DFT (r2SCAN) predicts that the orthorhombic ScPt2Si(112) surface (#63) has an E_vac − EF of 4.57 eV.
DFT (r2SCAN) predicts that the orthorhombic Pd5Sn2(001) surface (#62) has an E_vac − EF of 4.46 eV.